We ran DFT (PBEsol) on ordered MgSe0.75Te0.25 in Cm (+3% equibiaxial strain in (001), other strain components zero) and found that its mean distance to the nearest neighbour is 2.644 Å, its shortest distance from Mg to its first shell of neighbours is 2.611 Å and its longest distance from Mg to its first shell of neighbours is 2.808 Å.

When ordered Cd0.25Zn0.75Te in P3m1 ((0001)-plane biaxial strain: -1.2%) is calculated with DFT (PBEsol), the calculated band gap is 0.87 eV.

When Li4O4Ti in Cmcm ([001] axis strained uniaxially by +0.5%) is calculated with DFT (PBE), the volume is 10.2 Å³ per atom.

We ran DFT-LDA on a sheet of SSeZr and found that its mean distance to the nearest neighbour is 2.574 Å, its height between the outermost atoms is 3.014 Å, its lattice constant a is 3.660 Å and its mean distance from the Zr site to its 6 nearest neighbours is 2.597 Å.

When Mo2SiGe3 in Pm is calculated with DFT (PBEsol), the density of states within about 0.4 eV of the Fermi level is 0.135 states/eV per atom.

We ran PET-OMAD-S+D3(BJ) (machine-learned potential) on S2W in P63/mmc ((0001)-plane biaxial strain: +1.5%) and found that its energy relative to the unstrained cell is 7.305 meV/atom and its mean in-plane stress, positive in tension is 4.601 GPa.

We ran DFT-LDA on wurtzite AlN in P63mc ((10-10)-plane biaxial strain: +1.6%) and found that its energy relative to the unstrained cell is 6.573 meV/atom and its mean in-plane stress, positive in tension is 6.518 GPa.

We ran DFT (PBE) on H-BLaO3 in P21/m ([001] axis strained uniaxially by -2%) and found that its static dielectric constant is 16.7. In the lab, unstrained BLaO3 (Pnma) shows a static permittivity of 12.5 (ceramic, microwave frequency).

We ran DFT (PBE) on MnNi in R-3m (remark: doubtful) and found that its density of states within about 0.2 eV of the Fermi level is 1.653 states/eV per atom and its mean Fermi velocity is 2.782 10⁵ m/s.

When AgBa5O15V4 in R-3m is calculated with PBE+U, the largest spin moment on one atom is 0.610 μB.

When La2RuAlO6 in I4/m (+0.5% biaxial strain in the (001) plane) is calculated with DFT (PBE), the density of states within about 0.2 eV of the Fermi level is 0.424 states/eV per atom, the spin polarisation near the Fermi level is -89.46 % and the largest spin moment on one atom is 0.684 μB.

We ran DFT-LDA on a sheet of TiVP2S6 and found that its lattice constant a is 5.731 Å, its mean distance to the nearest neighbour is 2.125 Å, its height between the outermost atoms is 3.116 Å, its shortest distance from V to its first shell of neighbours is 2.407 Å and its longest distance from V to its first shell of neighbours is 2.407 Å.

When Br5CoCs3 in I4/mcm is calculated with r2SCAN meta-GGA, the calculated band gap is 2.02 eV.

When BrNNaTi in R3m ((11-20)-plane biaxial strain: +2%) is calculated with CHGNet 0.3.0 (machine-learned potential), the energy relative to the unstrained cell is 3.400 meV/atom and the mean in-plane stress, positive in tension is 1.671 GPa.

We ran vdW-DF-C09 on La2NiO6Sn in P21/c (spin-polarized, FM) and found that its largest spin moment on one atom is 1.544 μB.

When MoNbSe6Sn in P3m1 (pressurized to 2 GPa) is calculated with rev-vdW-DF2, the density of states within about 0.2 eV of the Fermi level is 0.406 states/eV per atom.

We ran DFT (PBE) on HfZrCN in R3m (-2% biaxial strain in the (0001) plane) and found that its energy relative to the unstrained cell is 16.61 meV/atom and its mean in-plane stress, positive in tension is -11.03 GPa.

When F4Pb in I4/mmm (pressurized to 4 GPa) is calculated with PBE+D3(BJ), the static dielectric constant is 13.0.

We ran r2SCAN meta-GGA on Hf2N6TaZr3 in P3m1 and found that its volume is 11.6 Å³ per atom.

When IrPtSi2 in Pmm2 is calculated with PET-OMat-S (machine-learned potential), the shear modulus (Hill average) is 57.77 GPa, the Young's modulus (Hill average) is 157.4 GPa, the Poisson's ratio (Hill average) is 0.362, the longitudinal speed of sound in a polycrystal is 4.572 km/s, the transverse speed of sound in a polycrystal is 2.123 km/s and the elastic Debye temperature is 292.9 K.

When Ag2O2Pd in Immm (strained +2.25% in shear between [010] and [001]) is calculated with PET-MAD-S 1.6 (machine-learned potential), the energy relative to the unstrained cell is 0.209 meV/atom and the shear stress is 0.199 GPa.

When Fe3S3Tl in P63/m is calculated with DFT (PBE), the net magnetic moment is 0.86 μB per atom.

When Lu4OS5 in Cm is calculated with DFT (PBEsol), the mean electron effective mass is 0.45 electron masses.

We ran WC on BaPtSb in P-6m2 (remark: doubtful) and found that its mean Fermi velocity is 4.233 10⁵ m/s.

We ran DFT-LDA on a sheet of ordered In0.5Ga0.5S (lattice parameters set to InGaSe2 values) (remark: doubtful) and found that its electron affinity is 4.98 eV.

We ran DFT-LDA on AuCu2 in P-3m1 and found that its lattice constant a is 2.720 Å, its lattice constant c is 6.203 Å, its density is 13.54 g/cm³, its mean distance to the nearest neighbour is 2.519 Å, its shortest distance from Cu to its first shell of neighbours is 2.439 Å and its longest distance from Cu to its first shell of neighbours is 2.720 Å.

When AlIn7P6Sb2 in Pm is calculated with r²SCAN+D3(BJ) (remark: doubtful: it includes the strain energy of another functional's geometry), the formation energy is -0.31 eV per atom.

When Sc2AlGaO6 in Cm (+2.4% biaxial strain in the (010) plane, other dimensions held) is calculated with optB88-vdW, the mean electron effective mass is 0.52 electron masses.

We ran r2SCAN meta-GGA on ordered NiGe0.5Si0.5 in P21 and found that its density of states within about 0.2 eV of the Fermi level is 0.340 states/eV per atom.

When rutile O2Ti (strained +1.5% in shear between [100] and [001]) is calculated with B3LYP, the calculated smallest direct gap is 3.654 eV. In experiments on unstrained O2Ti (rutile, P42/mnm), the smallest direct gap is 3.2 eV.

When NbO6SiZr in P3m1 is calculated with WC, the calculated band gap is 0.00 eV.

When Cr2SbTe in P-6m2 ((0001)-plane biaxial strain: -1.2%) is calculated with HSE06 hybrid DFT, the net magnetic moment is 1.76 μB per atom.